DD-r²SCAN run on alpha-quartz silicon dioxide, N_O defect, net spin 1 μB at charge 0 and 0 μB at charge -1 (remark: such values missed their lab check) finished: lattice relaxation energy in charge state 0, starting from the relaxed structure of charge state -1 = 1.38 eV, Huang–Rhys factor on the q = 0 potential energy surface, starting from the q = -1 structure = 22, accepting-mode phonon energy ħΩ for charge state 0, along the 0/-1 configuration coordinate = 53 meV, lattice relaxation energy in charge state -1, starting from the relaxed structure of charge state 0 = 1.42 eV, Huang–Rhys factor on the q = -1 potential energy surface, starting from the q = 0 structure = 21, accepting-mode phonon energy ħΩ for charge state -1, along the 0/-1 configuration coordinate = 59 meV
HISS run on m-hafnia, As_O defect, on the O site with 3 Hf neighbours at a mean 2.08 Å, net spin 0 μB at charge +1 and 1 μB at charge 0 (remark: it has rearranged away from the named sites; a lower electronic state was found; one charge is never the lowest (negative U); such values missed their lab check) finished: lattice relaxation energy in charge state +1, starting from the relaxed structure of charge state 0 = 1.88 eV, Huang–Rhys factor on the q = +1 potential energy surface, starting from the q = 0 structure = 52, accepting-mode phonon energy ħΩ for charge state +1, along the +1/0 configuration coordinate = 33 meV, lattice relaxation energy in charge state 0, starting from the relaxed structure of charge state +1 = 1.92 eV, Huang–Rhys factor on the q = 0 potential energy surface, starting from the q = +1 structure = 79, accepting-mode phonon energy ħΩ for charge state 0, along the +1/0 configuration coordinate = 22 meV